polar orthorhombic ZrO₂, iron interstitial; hybrid DFT (HSE06) (remark: a lower state may be missing; this method missed its lab check on levels); ZPL energy for hole capture by the +1 charge state: 3.05 eV; dFC (hole capture, initial charge state +1): 0.99 eV; average vibrational quantum for hole capture by a center of charge +1: 63 meV; lower limit of the Huang-Rhys parameter for hole capture at q = +1: 15.7; classical activation barrier to radiationless hole capture at a centre of charge +1: 1.07 eV; peak emission energy Eem for hole capture at charge +1 (if radiative): 2.06 eV
B-Ta₂O₅, palladium atom occupying a tantalum lattice site; hybrid DFT (HSE06); ZPL energy for hole capture by the -2 charge state: 2.52 eV; dFC (hole capture, initial charge state -2): 1.12 eV; average vibrational quantum for hole capture by a center of charge -2: 75 meV; lower limit of the Huang-Rhys parameter for hole capture at q = -2: 14.9; classical activation barrier to radiationless hole capture at a centre of charge -2: 0.44 eV; peak emission energy Eem for hole capture at charge -2 (if radiative): 1.40 eV
ordered Ga₀.₁₂₅Al₀.₈₇₅N [Cm], iridium atom occupying an aluminum lattice site, ordered alloy, Wyckoff position 4b, coordinated by 4 N at an average distance of 1.89 Å; DD-RSH-CAM; zero-phonon line (ZPL) for electron capture at q = +1: 3.38 eV; reorganization energy for electron capture by the q = +1 defect: 0.75 eV; ⟨ħω⟩ (e⁻ capture, initial q = +1): 88 meV; S (Huang–Rhys, lower bound) for e⁻ capture at q = +1: 8.5; classical ΔEb for nonradiative electron capture at charge +1: 2.30 eV; PL peak position for radiative electron capture by the +1 charge state: 2.63 eV
2H-MoSe2 [P63/mmc], Er on Mo's site; hybrid DFT (HSE06) (remark: the carriers may be the host's own; not checked against measurements); zero-phonon line (ZPL) for electron capture at q = 0: 1.13 eV; reorganization energy for electron capture by the q = 0 defect: 0.03 eV; PL peak position for radiative electron capture by the 0 charge state: 1.10 eV; FWHM at 300 K of the luminescence from electron capture by a centre of charge 0: 0.09 eV
luzonite Ga₀.₇₅Al₀.₂₅As, titanium atom occupying an aluminum lattice site, chemically ordered alloy; hybrid DFT (HSE06) (remark: this method missed its lab check on levels); zero-phonon line (ZPL) for electron capture at q = +1: 1.27 eV; reorganization energy for electron capture by the q = +1 defect: 0.13 eV; ⟨ħω⟩ (e⁻ capture, initial q = +1): 27 meV; S (Huang–Rhys, lower bound) for e⁻ capture at q = +1: 5.0; classical ΔEb for nonradiative electron capture at charge +1: 2.37 eV; PL peak position for radiative electron capture by the +1 charge state: 1.13 eV
ordered ZnSe₀.₂₅S₀.₇₅ [P4̄3m], silver atom occupying a zinc lattice site, chemically ordered alloy; hybrid DFT (HSE06); zero-phonon line (ZPL) for electron capture at q = 0: 2.38 eV; reorganization energy for electron capture by the q = 0 defect: 0.25 eV; ⟨ħω⟩ (e⁻ capture, initial q = 0): 30 meV; S (Huang–Rhys, lower bound) for e⁻ capture at q = 0: 8.2; classical ΔEb for nonradiative electron capture at charge 0: 4.56 eV; PL peak position for radiative electron capture by the 0 charge state: 2.13 eV
InAl3As4 [P-43m], interstitial Cr, an ordered alloy; DD-RSH-CAM (remark: a lower state may be missing; a less sure level; a charge may not be stable; this method missed its lab check on levels); zero-phonon line (ZPL) for electron capture at q = +2: 2.06 eV; reorganization energy for electron capture by the q = +2 defect: 0.17 eV; ⟨ħω⟩ (e⁻ capture, initial q = +2): 35 meV; S (Huang–Rhys, lower bound) for e⁻ capture at q = +2: 4.9; classical ΔEb for nonradiative electron capture at charge +2: 5.28 eV; PL peak position for radiative electron capture by the +2 charge state: 1.89 eV
ordered Mg₀.₂₅Zn₀.₇₅Se [P4̄3m], niobium atom occupying a zinc lattice site, chemically ordered alloy; DD-RSH-CAM; zero-phonon line (ZPL) for electron capture at q = +2: 2.57 eV; reorganization energy for electron capture by the q = +2 defect: 0.35 eV; ⟨ħω⟩ (e⁻ capture, initial q = +2): 28 meV; S (Huang–Rhys, lower bound) for e⁻ capture at q = +2: 12.6; classical ΔEb for nonradiative electron capture at charge +2: 3.49 eV; PL peak position for radiative electron capture by the +2 charge state: 2.22 eV
Si2CN4 [Aea2], vanadium (V, which isn't a vacancy) on Si's site; hybrid DFT (HSE06) (remark: this method missed its lab check on levels); zero-phonon line (ZPL) for electron capture at q = 0: 2.99 eV; reorganization energy for electron capture by the q = 0 defect: 0.89 eV; ⟨ħω⟩ (e⁻ capture, initial q = 0): 120 meV; S (Huang–Rhys, lower bound) for e⁻ capture at q = 0: 7.5; classical ΔEb for nonradiative electron capture at charge 0: 1.23 eV; PL peak position for radiative electron capture by the 0 charge state: 2.10 eV
ordered GeSe₀.₂₅S₀.₇₅ [P1̄], bismuth atom occupying a sulfur lattice site, atomically ordered alloy, substitution at the 2i Wyckoff site, 3 neighbouring Ge atoms, average site–Ge distance 2.43 Å; hybrid DFT (HSE06) (remark: not checked against measurements); zero-phonon line (ZPL) for electron capture at q = 0: 1.11 eV; reorganization energy for electron capture by the q = 0 defect: 0.23 eV; ⟨ħω⟩ (e⁻ capture, initial q = 0): 19 meV; S (Huang–Rhys, lower bound) for e⁻ capture at q = 0: 12.0; classical ΔEb for nonradiative electron capture at charge 0: 0.84 eV; PL peak position for radiative electron capture by the 0 charge state: 0.88 eV
zinc-blende GaSb, lead atom occupying a gallium lattice site; DD-RSH-CAM (remark: an unsure finite-size correction; a charge may not be stable; this method missed its lab check on levels); ZPL energy for hole capture by the 0 charge state: 0.85 eV
rhombohedral AlF₃, silver interstitial; DD-RSH-CAM (remark: a lower state may be missing; the carriers may be the host's own; a charge may not be stable; this method missed its lab check on levels); zero-phonon line (ZPL) for electron capture at q = +2: 11.55 eV; reorganization energy for electron capture by the q = +2 defect: 1.82 eV; ⟨ħω⟩ (e⁻ capture, initial q = +2): 67 meV; S (Huang–Rhys, lower bound) for e⁻ capture at q = +2: 27.1; classical ΔEb for nonradiative electron capture at charge +2: 13.03 eV; PL peak position for radiative electron capture by the +2 charge state: 9.73 eV
ordered GeSe₀.₇₅S₀.₂₅ [P1̄], manganese interstitial, chemically ordered alloy; hybrid DFT (HSE06) (remark: a lower state may be missing; a charge may not be stable; this method missed its lab check on levels); ZPL energy for hole capture by the +1 charge state: 0.89 eV; dFC (hole capture, initial charge state +1): 0.72 eV
Al₇BN₈ [Cm], palladium interstitial, chemically ordered alloy; hybrid DFT (HSE06) (remark: a lower state may be missing; this method missed its lab check on levels); zero-phonon line (ZPL) for electron capture at q = +1: 3.56 eV; reorganization energy for electron capture by the q = +1 defect: 0.77 eV; ⟨ħω⟩ (e⁻ capture, initial q = +1): 89 meV; S (Huang–Rhys, lower bound) for e⁻ capture at q = +1: 8.7; classical ΔEb for nonradiative electron capture at charge +1: 2.50 eV; PL peak position for radiative electron capture by the +1 charge state: 2.78 eV
GeAsSe [Pnna], boron atom occupying a selenium lattice site; DD-RSH-CAM (remark: a charge may not be stable); ZPL energy for hole capture by the 0 charge state: 1.25 eV; dFC (hole capture, initial charge state 0): 1.00 eV; classical activation barrier to radiationless hole capture at a centre of charge 0: 0.02 eV
ScAl7N8 [Cm], interstitial Pt, an ordered alloy; DD-RSH-CAM (remark: a lower state may be missing; not converged with the cell's size; this method missed its lab check on levels); zero-phonon line (ZPL) for electron capture at q = +1: 4.11 eV; reorganization energy for electron capture by the q = +1 defect: 0.95 eV; ⟨ħω⟩ (e⁻ capture, initial q = +1): 68 meV; S (Huang–Rhys, lower bound) for e⁻ capture at q = +1: 14.1; classical ΔEb for nonradiative electron capture at charge +1: 2.64 eV; PL peak position for radiative electron capture by the +1 charge state: 3.16 eV
ordered In₀.₅Al₀.₅P [P4̄m2], chromium atom occupying an aluminum lattice site; DD-RSH-CAM (remark: this method missed its lab check on levels); zero-phonon line (ZPL) for electron capture at q = 0: 1.72 eV; reorganization energy for electron capture by the q = 0 defect: 0.26 eV; ⟨ħω⟩ (e⁻ capture, initial q = 0): 37 meV; S (Huang–Rhys, lower bound) for e⁻ capture at q = 0: 7.1; classical ΔEb for nonradiative electron capture at charge 0: 2.02 eV; PL peak position for radiative electron capture by the 0 charge state: 1.45 eV
HfSiO₄ [I4₁/amd], potassium atom occupying a hafnium lattice site; hybrid DFT (HSE06); zero-phonon line (ZPL) for electron capture at q = -2: 5.67 eV; reorganization energy for electron capture by the q = -2 defect: 1.35 eV; ⟨ħω⟩ (e⁻ capture, initial q = -2): 81 meV; S (Huang–Rhys, lower bound) for e⁻ capture at q = -2: 16.7; classical ΔEb for nonradiative electron capture at charge -2: 3.45 eV; PL peak position for radiative electron capture by the -2 charge state: 4.32 eV
MgZnSe2 [P-4m2], As on Mg's site, an ordered alloy; r2SCAN+rVV10 with HSE06 band edges; ZPL energy for hole capture by the 0 charge state: 1.95 eV; dFC (hole capture, initial charge state 0): 0.96 eV; average vibrational quantum for hole capture by a center of charge 0: 14 meV; lower limit of the Huang-Rhys parameter for hole capture at q = 0: 68.7; classical activation barrier to radiationless hole capture at a centre of charge 0: 0.26 eV; FWHM at 300 K of the luminescence from hole capture by a centre of charge 0: 0.53 eV
rhombohedral BaTiO₃, iridium atom occupying a titanium lattice site; DD-RSH-CAM (remark: a charge may not be stable); zero-phonon line (ZPL) for electron capture at q = 0: 2.79 eV; reorganization energy for electron capture by the q = 0 defect: 1.00 eV; ⟨ħω⟩ (e⁻ capture, initial q = 0): 77 meV; S (Huang–Rhys, lower bound) for e⁻ capture at q = 0: 13.1; classical ΔEb for nonradiative electron capture at charge 0: 0.79 eV; PL peak position for radiative electron capture by the 0 charge state: 1.78 eV
ordered In₀.₇₅Al₀.₂₅As [P4̄3m], palladium atom occupying an indium lattice site, chemically ordered alloy; DD-RSH-CAM; zero-phonon line (ZPL) for electron capture at q = 0: 0.61 eV; reorganization energy for electron capture by the q = 0 defect: 0.16 eV; ⟨ħω⟩ (e⁻ capture, initial q = 0): 24 meV; S (Huang–Rhys, lower bound) for e⁻ capture at q = 0: 6.6; classical ΔEb for nonradiative electron capture at charge 0: 0.33 eV; PL peak position for radiative electron capture by the 0 charge state: 0.45 eV
ordered Ga₀.₅Al₀.₅Sb [P4̄m2], phosphorus atom occupying a gallium lattice site, chemically ordered alloy; DD-RSH-CAM; ZPL energy for hole capture by the 0 charge state: 0.58 eV; dFC (hole capture, initial charge state 0): 0.09 eV; peak emission energy Eem for hole capture at charge 0 (if radiative): 0.49 eV; FWHM at 300 K of the luminescence from hole capture by a centre of charge 0: 0.16 eV
zinc-blende ZnS [F4̄3m], cobalt interstitial; hybrid DFT (HSE06) (remark: a lower state may be missing; this method missed its lab check on levels); zero-phonon line (ZPL) for electron capture at q = +2: 2.50 eV; reorganization energy for electron capture by the q = +2 defect: 0.57 eV; PL peak position for radiative electron capture by the +2 charge state: 1.93 eV; FWHM at 300 K of the luminescence from electron capture by a centre of charge +2: 0.42 eV
zinc-blende CdS, vanadium atom occupying a cadmium lattice site; r2SCAN with HSE06 band edges (remark: a charge may not be stable; this method missed its lab check on levels); zero-phonon line (ZPL) for electron capture at q = +2: 1.92 eV; reorganization energy for electron capture by the q = +2 defect: 0.40 eV; ⟨ħω⟩ (e⁻ capture, initial q = +2): 37 meV; S (Huang–Rhys, lower bound) for e⁻ capture at q = +2: 10.9; classical ΔEb for nonradiative electron capture at charge +2: 1.44 eV; FWHM at 300 K of the luminescence from electron capture by a centre of charge +2: 0.36 eV
ordered AlSb₀.₇₅As₀.₂₅ [P4̄3m], rhenium atom occupying an aluminum lattice site, chemically ordered alloy; r2SCAN+rVV10 with HSE06 band edges; zero-phonon line (ZPL) for electron capture at q = +1: 0.94 eV; reorganization energy for electron capture by the q = +1 defect: 0.08 eV; FWHM at 300 K of the luminescence from electron capture by a centre of charge +1: 0.15 eV
rhombohedral LaAlO3 [R-3c], interstitial Ni; DD-RSH-CAM (remark: a lower state may be missing; this method missed its lab check on levels); zero-phonon line (ZPL) for electron capture at q = +2: 3.36 eV; reorganization energy for electron capture by the q = +2 defect: 1.54 eV; ⟨ħω⟩ (e⁻ capture, initial q = +2): 81 meV; S (Huang–Rhys, lower bound) for e⁻ capture at q = +2: 18.9; classical ΔEb for nonradiative electron capture at charge +2: 0.54 eV; PL peak position for radiative electron capture by the +2 charge state: 1.83 eV
InAl3P4 [P-43m], Li on In's site, an ordered alloy; DD-RSH-CAM; zero-phonon line (ZPL) for electron capture at q = -1: 1.56 eV; reorganization energy for electron capture by the q = -1 defect: 0.43 eV; ⟨ħω⟩ (e⁻ capture, initial q = -1): 38 meV; S (Huang–Rhys, lower bound) for e⁻ capture at q = -1: 11.4; classical ΔEb for nonradiative electron capture at charge -1: 0.75 eV; PL peak position for radiative electron capture by the -1 charge state: 1.13 eV
MgAl₂O₄ spinel [Fd3̄m], gadolinium atom occupying an aluminum lattice site; r2SCAN with HSE06 band edges + a polaron self-interaction correction; zero-phonon line (ZPL) for electron capture at q = +1: 6.33 eV; reorganization energy for electron capture by the q = +1 defect: 0.93 eV; ⟨ħω⟩ (e⁻ capture, initial q = +1): 74 meV; S (Huang–Rhys, lower bound) for e⁻ capture at q = +1: 12.6; classical ΔEb for nonradiative electron capture at charge +1: 7.82 eV; FWHM at 300 K of the luminescence from electron capture by a centre of charge +1: 0.65 eV
monoclinic As₂Te₃, titanium atom occupying an arsenic lattice site, at the 4i position with 6 Te nearest neighbours at 2.87 Å on average; r2SCAN+rVV10 with HSE06 band edges (remark: this method missed its lab check on levels); ZPL energy for hole capture by the 0 charge state: 0.60 eV
bixbyite Dy₂O₃, sodium atom occupying a dysprosium lattice site, substitutional site 8a, coordination number 6 with O ligands, mean bond length at the site 2.28 Å; DD-RSH-CAM; zero-phonon line (ZPL) for electron capture at q = -1: 4.43 eV; reorganization energy for electron capture by the q = -1 defect: 1.35 eV; ⟨ħω⟩ (e⁻ capture, initial q = -1): 45 meV; S (Huang–Rhys, lower bound) for e⁻ capture at q = -1: 30.2; classical ΔEb for nonradiative electron capture at charge -1: 1.75 eV; PL peak position for radiative electron capture by the -1 charge state: 3.08 eV
cubic BAs [F-43m], Ca on B's site; hybrid DFT (HSE06) (remark: not checked against measurements); zero-phonon line (ZPL) for electron capture at q = 0: 1.12 eV; reorganization energy for electron capture by the q = 0 defect: 0.27 eV; ⟨ħω⟩ (e⁻ capture, initial q = 0): 32 meV; classical ΔEb for nonradiative electron capture at charge 0: 0.66 eV; PL peak position for radiative electron capture by the 0 charge state: 0.85 eV; FWHM at 300 K of the luminescence from electron capture by a centre of charge 0: 0.30 eV
ordered Mg₀.₁₂₅Zn₀.₈₇₅Se [F4̄3m], iridium atom occupying a magnesium lattice site, chemically ordered alloy; DD-RSH-CAM; zero-phonon line (ZPL) for electron capture at q = +1: 2.30 eV; reorganization energy for electron capture by the q = +1 defect: 0.40 eV; ⟨ħω⟩ (e⁻ capture, initial q = +1): 25 meV; S (Huang–Rhys, lower bound) for e⁻ capture at q = +1: 16.1; classical ΔEb for nonradiative electron capture at charge +1: 2.27 eV; PL peak position for radiative electron capture by the +1 charge state: 1.90 eV